First-principles data

PBE0-D3(BJ)//ωB97X-D3(BJ) run on the gas-phase dissociative ionization e⁻ + Ru(cod)(CO) → Ru(CO) + cod⁺ + 2 e⁻, cod: 1,5-cyclooctadiene (remark: not checked against measurements) finished: thermochemical threshold energy at 0 K = 11.06 eV
PBE0-D3(BJ)//ωB97X-D3(BJ) run on gas-phase dissociative electron attachment e⁻ + Si(allyl)Me3 → SiMe3 + allyl⁻ (remark: not checked against measurements) finished: thermochemical threshold energy at 0 K = 2.68 eV